Computed values

DFT-r2SCAN run on MoPd2Cu [Fmmm] finished: heat of formation = 0.07 eV per atom
DFT-PBEsol run on Cl6GaRb2Tl [#123] finished: heat of formation = -1.33 eV per atom
DFT-PBEsol run on LiLa2OsO6 [P21/c] finished: heat of formation = -2.54 eV per atom
DFT-HSE06 run on Pd3P2O8 [P-1] finished: heat of formation = -1.47 eV per atom
DFT-HSE06 run on SnGe5C2 [Pmm2] (remark: doubtful: it includes the strain energy of another functional's geometry) finished: heat of formation = 0.46 eV per atom
DFT-HSE06 run on Co2FeMnPd8 [#162] (remark: doubtful: it includes the strain energy of another functional's geometry) finished: heat of formation = -0.31 eV per atom
DFT-r2SCAN run on Au2Co2CuSb [#187] (remark: doubtful: it includes the strain energy of another functional's geometry) finished: heat of formation = 0.32 eV per atom
DFT-r2SCAN run on TaIr3 [Pmmn] finished: heat of formation = -0.63 eV per atom
rVV10 run on Ti2Pt2S6TeSe [P1] finished: heat of formation = -0.84 eV per atom
PET-MAD-S 1.6 (machine-learned potential) run on Ta2Ge [I4/mcm] finished: heat of formation = -0.35 eV per atom
BEEF-vdW run on Cu2Fe [#11] (remark: not the ground state; doubtful: it includes the strain energy of another functional's geometry) finished: heat of formation = 0.24 eV per atom
DFT-PBEsol run on Cu2S2TeTi [#44] finished: heat of formation = -0.54 eV per atom
DFT-r2SCAN run on CuNSSn [#166] finished: heat of formation = 0.00 eV per atom
DFT (LDA) run on F8GaNb [#65] (remark: doubtful: it includes the strain energy of another functional's geometry) finished: heat of formation = -3.00 eV per atom
DFT (LDA) run on Cd2MgTe4Zn [#160], R3m order with 20% unlike pairs (remark: doubtful: it includes the strain energy of another functional's geometry) finished: heat of formation = -0.39 eV per atom
rev-vdW-DF2 run on O4SZn2 [#13] finished: heat of formation = -1.29 eV per atom
MS0 run on AlBGaSb3 [#8] finished: heat of formation = 0.08 eV per atom
PET-MAD-S 1.6 (machine-learned potential) run on BiIn2PbZr12 [#202] finished: heat of formation = -0.30 eV per atom
PET-MAD-S 1.6 (machine-learned potential) run on Ga2InPt2Sc [#164] finished: heat of formation = -0.80 eV per atom
OFR2 run on H6NiPdRb2 [#164] finished: heat of formation = -0.24 eV per atom
DFT-HSE06 run on Mo3Nb2Ta4 [#164] (remark: doubtful: it includes the strain energy of another functional's geometry) finished: heat of formation = -0.10 eV per atom
DFT-PBEsol run on CrO4Sc [#141], started as I41/amd finished: heat of formation = -2.57 eV per atom
WC run on W3ReMn8 [P3m1] (remark: doubtful: it includes the strain energy of another functional's geometry) finished: heat of formation = -0.16 eV per atom
DFT-PBEsol run on AlAu2Pd2 [#139] finished: heat of formation = -0.50 eV per atom